r2SCAN+rVV10 run on ZrSn2Se6 [P21/m] finished: theoretical energy band gap = 0.57 eV
HSE06 hybrid DFT run on CsNdHgTe3 [Cmcm] (remark: 4f levels left out) finished: theoretical energy band gap = 1.70 eV
r2SCAN meta-GGA run on Cr2Cu5Ga3 [P4/mmm] finished: theoretical energy band gap = 0.00 eV
r2SCAN meta-GGA run on Co2Pd5GaS2 [I4/mmm] finished: theoretical energy band gap = 0.00 eV
HSE06 hybrid DFT run on arsenic(V) fluoride [R32] finished: theoretical energy band gap = 7.49 eV
r2SCAN meta-GGA run on Sc3Nb2Fe8Zn2 [I-4] finished: theoretical energy band gap = 0.00 eV
r2SCAN meta-GGA run on SnMo2O6 [P21] finished: theoretical energy band gap = 0.13 eV
r2SCAN meta-GGA run on CsTi3Bi5 [P6/mmm] finished: theoretical energy band gap = 0.00 eV
r2SCAN meta-GGA run on ordered Cs0.25K0.5Li0.25Ge0.5Si0.5 [Cmcm] finished: theoretical energy band gap = 1.51 eV
GW (G₀W₀@r2SCAN) run on LiScTe2 [P-3m1], start: r²SCAN finished: theoretical energy band gap = 1.63 eV
r2SCAN meta-GGA run on Ta2ReOs [Fm-3m] finished: theoretical energy band gap = 0.00 eV
r2SCAN meta-GGA run on Cs2InBi [Ibca] finished: theoretical energy band gap = 0.36 eV